Task: estimate the LC-ωPBE-D3(BJ)/SMD//B3LYP-D4 result for the aqueous cleavage of the Si-N bond of Si(NH2)2-NH in the ring Si(NH2)2NH(SiH2NH)3 (a cluster model of silicon nitride) by water (helped by H3PO4) (3 further explicit waters, etchant at 1 mol/L, associative path) (remark: this method missed its lab check).
Answer: Gibbs energy of the seventh transition state relative to the separated reactants, H transfer, 25 °C -32.2 kJ mol⁻¹, relative Gibbs energy of adduct IM7 at 25 °C (separated reactants = 0) -33.7 kJ mol⁻¹, Gibbs energy of the eighth transition state relative to the separated reactants (Si-N breaks, 25 °C) -12.8 kJ/mol and G(product complex) − G(separated reactants) at 25 °C -84.9 kJ mol⁻¹